First-principles data

surface-bound Mo(NH3)Cl2 on (001)-oriented, Mo/N-terminated beta-phase Mo2N; rev-vdW-DF2; shortest bond from adsorbate Mo to surface Mo: 2.27 Å; shortest bond from adsorbate Cl to surface Mo: 2.49 Å; longest Mo-Cl bond length within the adsorbate: 2.44 Å; Mo-N bond length within the adsorbate: 2.27 Å; longest N-H bond length within the adsorbate: 1.03 Å
H interstitial in amorphous In-Zn-O (In:Zn = 1:3), charge state -1, H bonded to two Zn atoms (1.67 and 1.71 Å), closest O 2.44 Å away from H; DFT (r2SCAN) (remark: a learned potential made the glass; this method's wavenumbers just missed their lab check); highest harmonic wavenumber of H: 1434 cm-1; Bader charge of H: -0.41 e
hexagonal La2O3(0001) surface with a hydroxyl density of 10.0 OH/nm², full inhibitor layer of butanethiol (bound by BuSH + OH* → C4H9S* + H2O), surface cell area 1.20 nm², 5.8 molecules nm⁻²; r2SCAN+rVV10 (remark: the slab has a lower form); mean length of the S-La bonds to the surface: 3.07 Å; mean Bader charge of a molecule's largest adsorbed fragment: -0.68 e; change in the cell's dipole moment from the uninhibited surface (positive if its positive end points outward): -0.75 e Å
Zn,O-codoped wurtzite Al0.75Sc0.25N with 4.17% of the cation sites occupied by Zn and 4.17% of the anion sites by O, cell and ions relaxed to zero stress, single Al34Sc12Zn2N46O2 SQS cell; r2SCAN+rVV10; density: 3.475 g/cm³; effective polar phonon frequency (perpendicular to c): 611 cm-1; effective polar phonon frequency (along c): 505 cm-1
Pca2₁ Hf0.5Zr0.5O2 with 6.25% Ga on cation sites, compensated by vacancies on 1.56% of O sites, Hf15Zr15Ga2O63 SQS (one configuration), (111) film strained biaxially by 0%, collective polarization reversal, o-t-o path; r2SCAN+rVV10 (remark: the tetragonal structure is distorted); mean travel of the anions relative to the cations: 0.482 Å; effective charge of an anion over its travel: -1.96 e
4H-SiC (P63mc) with Sn on 0.781% of the C sites (3.8×10²⁰ cm⁻³), periodic array of neutral dopants, site beside 4 Si (hexagonal), at the undoped r2SCAN lattice, site symmetry 3m, no spin-orbit coupling; DFT (r2SCAN) (remark: not checked against measurements; another form is close in energy, and other methods may prefer it); shift of the valence band edge on doping (aligned at the host's cores): -0.068 eV; spectral weight kept by the valence band edge: 90 %; share of the valence band edge on Sn: 0.6 %; shift of the conduction band edge on doping (aligned at the host's cores): -0.022 eV; spectral weight kept by the conduction band edge: 95 %; share of the conduction band edge on Sn: 1.6 %
H-transfer step from adsorbed CH3OH to the Co(0001) surface, CH3OH* → CH3O* + H*; optB88-vdW//rev-vdW-DF2 (remark: not checked against measurements); reaction energy (each species adsorbed separately): -0.78 eV
elementary step SiF2CH3* + * → CH3* + SiF2* on Ir(111); rev-vdW-DF2; C-Si distance in the transition state (breaking bond): 2.01 Å; magnitude of the transition state's imaginary frequency (rigid slab): 121 cm-1; net Bader charge on the adsorbate in the transition state: 0.47 e; zero-point correction to the forward barrier: -0.04 eV
single Cu adatom at an Co-substituted close-packed step of Cu(100), with every second edge atom replaced by Co; transition-state theory on PBEsol (remark: the same calculation in r2SCAN+rVV10 missed its lab check on barriers; the added element's arrangement is assumed); rate per path of descending the step by a hop (25 °C): 0.040 s⁻¹; rate per path of descending the step by a hop (100 °C): 26 s⁻¹; rate per path of descending the step by a hop (250 °C): 42000 s⁻¹; rate per path of descending the step by a hop (400 °C): 2.5e+06 s⁻¹
TaN(001)/a-HfO2/TaN(001) MIM structure with 4.8 added oxygen atoms per nm², mean line of the regular N atoms inside the electrode in a stack; PBEsol ΔSCF on r2SCAN geometries (remark: one small model of the interface; the stack has a lower, rebuilt form); core-level N 1s binding energy (from the Fermi level, calibrated to one measured line): 398.30 eV
bare Cu(111) versus amorphous SiO2 with 4.1 OH per nm², initial uptake of trichloro(cyclopentadienyl)hafnium after the inhibitor acetylacetone (enol) (100 Pa; a full layer wherever it stays), precursor at 10 Pa; transition-state theory on r2SCAN+rVV10 (no better than guessing on published processes) (remark: this method missed its lab check on sticking probabilities; first steps on ideal surfaces, not a film's selectivity; one patch of a glass that a learned potential made; the slab has a lower form; this approach missed its lab check on selectivity; uptake on Cu(111) is rough; uptake on SiO2 may be too low); log10 of the uptake rate on Cu(111) over that on SiO2 (150 °C): -4.1; log10 of the uptake rate on Cu(111) over that on SiO2 (250 °C): -3.1; log10 of the uptake rate on Cu(111) over that on SiO2 (350 °C): -3.4
reaction CHC* → CH* + C* on Si-terminated HfSi(210) (axes b < c < a); harmonic transition-state theory on optB88-vdW//rev-vdW-DF2 (remark: the same calculation in rev-vdW-DF2 missed its lab check on barriers; the surface itself rearranges); log10 of the forward rate constant in s⁻¹ (200 °C): -1.8; log10 of the forward rate constant in s⁻¹ (300 °C): 0.8; log10 of the forward rate constant in s⁻¹ (400 °C): 2.7; log10 of the backward rate constant in s⁻¹ (300 °C, per site at unit coverages): 3.5
TiO2 in the anatase structure with 1 Ti vacancy accompanying 4 Ti-site Ta per 12 formula units, most stable of the configurations tested, unstressed, P1 space group, axes in the ideal anatase setting with a ≤ b; r2SCAN+rVV10 (remark: not checked against measurements; includes local shifts around the defects); mean polar displacement of Ti along a: 0.016 Å; mean polar displacement of Ti along b: 0.008 Å; mean polar displacement of Ti along c: 0.034 Å; ionic polarization from formal charges: 1.0 μC/cm²
vacuum-separated Hf0.5Zr0.5O2 (001) slab containing 6 cation planes and constructed from the non-centrosymmetric orthorhombic structure (space group Pca2_1), polar c axis, alternating Hf and Zr planes, 1×2 supercell, 3 F⁻ adsorbed on the positive surface and 3 O replaced by F on the negative surface per 53 Å² cell; r2SCAN+rVV10 (remark: not checked against measurements; it may have no barrier to the lower form; only metastable); vacuum level at the polarization's positive face minus that at its negative face: -0.15 eV
Ru(0001) with 1 ML of H in fcc hollow sites, aniline adsorbed, 1.01 nm² surface unit cell; r2SCAN+rVV10; change in the cell's dipole moment on adsorption (positive if its positive end points outward): 0.14 e Å; change in work function on adsorption: -0.25 eV; zero-point correction to the adsorption energy: 0.02 eV; harmonic entropy of adsorption (250 °C, 1 bar): -163 J/(mol K)
gas-phase dissociative electron attachment e⁻ + SnMe3(acac) → SnMe3 + acac⁻, acac: acetylacetonato; ωB97M-V//ωB97X-D3(BJ) (remark: not checked against measurements); thermochemical threshold energy at 0 K: 0.56 eV